According to DFT-r2SCAN, orthorhombic GaSbO₄ [Cmmm] has an electronic permittivity of 4.09, an ionic permittivity of 8.00, a refractive index of 2.02, a birefringence of 0.134, a reflectance below the gap of 0.114 and an electronic polarisability of 7.82 Å³ per formula unit.
At the r2SCAN and HSE06 level, hexagonal Sr₅V₃O₁₃ [P6₃/m] shows an electronic permittivity of 3.13, an ionic permittivity of 6.64, a refractive index of 1.77, a birefringence of 0.022, a reflectance below the gap of 0.077 and an electronic polarisability of 32.3 Å³ per formula unit.